Calculated properties

- pristine α-Al2O3(0001), band of the antisymmetric Mo-F stretch of F bonded to Mo (one mode per cell) at the reacting site after the step MoF6 → MoF5* + F*, simulation cell of 1.4 nm²: r2SCAN+rVV10 (remark: such values missed their lab check in r2SCAN+rVV10; the product may have lower forms; less sure, as it couples to atoms that were held) harmonic wavenumber 632 cm-1
- zinc-blende cadmium telluride, vacancy–H defect pair (V_Te–H_i), charge -1, C2v symmetry, local vibrational mode: the 2nd highest of 3, a bend or wag of H across its bonds to Cd and Cd: RPBE at r2SCAN's lattice (remark: the cell may be too small) harmonic wavenumber (64-site cell, one k-point) 523 cm-1
- 4H-SiC in P63mc, C on Si's site next to F on C's site, 4H polytype, charge +2, Cs symmetry, local vibrational mode: the highest of 3, mostly of atoms other than the defect's C and F, in a phonon gap: DFT (r2SCAN) (remark: its lab check passed, but had no case like this) harmonic wavenumber 708 cm-1, harmonic wavenumber (¹³C in place of ¹²C at the defect's C) 706 cm-1, harmonic wavenumber (¹³C in place of ¹²C at a C 1.57 Å from the defect's C) 700 cm-1
- rhombohedral LAO, H–H defect pair (H_i–H_i), charge +2, Ci symmetry, local vibrational mode: the 2nd highest of 5, shared by the defect's H and H: RPBE at r2SCAN's lattice harmonic wavenumber 3255 cm-1
- bare Ru(0001) surface, band of the symmetric Ru-C stretch of CH bonded to two C and Ru (one mode per cell) at the reacting site after the step RuCp2 → C10H9Ru* + H* (RuCp2 dissociates at a C-H bond of a ring), simulation cell of 1.0 nm²: r2SCAN+rVV10 (remark: such values missed their lab check in r2SCAN+rVV10; the product may have lower forms) harmonic wavenumber 341 cm-1, harmonic wavenumber with D in place of H 322 cm-1
- hexagonal-phase La2O3(0001), bare, band of the C-H stretch of CH3 bonded to N (the highest in wavenumber of 3 such; one mode per cell) at the reacting site after the step SiMe3(NMe2) → SiMe3* + NMe2*, simulation cell of 1.2 nm²: r2SCAN+rVV10 (remark: such values missed their lab check in r2SCAN+rVV10; the product may have lower forms) harmonic wavenumber 2992 cm-1, anharmonic wavenumber (Morse estimate) 2844 cm-1, harmonic wavenumber with D in place of H 2206 cm-1
- low-cristobalite SiO2(101) (single-silanol coverage: 4.9 nm⁻²), band of the O-H stretch of OH bonded to Si (one mode per cell) at the reacting site after the step O-HfCl3* + MeNH2 → O-HfCl2(NHMe)* + HCl (earlier: HfCl4 binds at O-H and loses Cl as HCl), simulation cell of 1.6 nm²: r2SCAN+rVV10 (remark: such values missed their lab check in r2SCAN+rVV10; the product may have lower forms) harmonic wavenumber 3828 cm-1, anharmonic wavenumber (Morse estimate) 3643 cm-1, harmonic wavenumber with D in place of H 2788 cm-1
- bare Rh(111), band of the antisymmetric C-H stretch of CH3 bonded to In (4 modes per cell) at the reacting site after the step InMe3 → InMe2* + Me*, 1.0 nm² cell: r2SCAN+rVV10 (remark: such values missed their lab check in r2SCAN+rVV10; the product may have lower forms) harmonic wavenumber (intensity-weighted mean) 3121 cm-1, anharmonic wavenumber (Morse estimate) 2992 cm-1, harmonic wavenumber with D in place of H 2312 cm-1
- bare monoclinic HfO2(-111), band of the antisymmetric N-C stretch of CH3 bonded to N (mixed with the rock of CH3 bonded to N; one mode per cell) at the reacting site after the step SiMe3(NMe2) → SiMe3* + NMe2*, 1.3 nm² cell: rev-vdW-DF2 (remark: such values missed their lab check in r2SCAN+rVV10; the product may have lower forms) harmonic wavenumber 1012 cm-1
- ordered Hf0.5Zr0.5O2 in Pc, W–H defect pair (W_Hf–H_i), polar orthorhombic phase, Hf and Zr in alternate (001) planes, charge -1, C1 symmetry, local vibrational mode: the 3rd highest of 3: DFT (r2SCAN) harmonic wavenumber 942 cm-1
- cubic Sc2O3 in Ia-3, Al on Sc's site next to N on O's site, charge +4, C1 symmetry, local vibrational mode: the 2nd highest of 6 found about its light atoms, an asymmetric O-N-O stretch: RPBE at r2SCAN's lattice (remark: its lab check passed, but had no case like this) harmonic wavenumber 1025 cm-1
- bare rutile-type TiO2(110), band of the symmetric Mo-O stretch of O bonded to Mo and two Ti (mixed with the Mo-O stretch of O bonded to Mo and Ti; one mode per cell) at the reacting site after the step MoO2Cl2 → MoO2Cl* + Cl*, simulation cell of 1.1 nm²: DFT (PBEsol) (remark: such values missed their lab check in r2SCAN+rVV10; the product may have lower forms; less sure, as it couples to atoms that were held) harmonic wavenumber 650 cm-1